Calculated properties

1. TiSnSSe3 in Pm, sheet, 2 layers: LDA work function φ 5.91 eV
2. SnCuO2 in P4mm: r2SCAN average v_F 4.362 10⁵ m/s
3. AlBN2 in P3m1, (11-20) surface, 5.7 Å film: PET-OMAD-S (machine-learned potential) specific surface energy 0.79 J/m²
4. InAl4GaN6 in Cm, No. 8: r²SCAN+D3(BJ) (remark: doubtful: it includes the strain energy of another functional's geometry) InGa5N6–InAl5N6 mixing energy (Cm endmembers as reference) -5.797 meV atom⁻¹